According to r²SCAN+U, MnMg6SrO8 [P4/mmm] has a ρ of 3.98 g/cm³ and an energy above the convex hull of competing phases of 223 meV atom⁻¹.

At the DFT-r2SCAN level, Sc4S3 [Pm-3m] shows a ρ of 3.39 g/cm³, an energy above the convex hull of competing phases of 65 meV atom⁻¹, a crystal binding energy relative to isolated atoms of 5.32 eV/atom and an electronic density of states at the Fermi level N(EF) of 0.53 per eV per atom.

At the r²SCAN+U level, V2CaBaO7 [Pnma] shows a ΔEf of -2.9 eV/atom.

At the r²SCAN+U level, thortveitite-type manganese pyrovanadate shows a bulk modulus K of 100 GPa.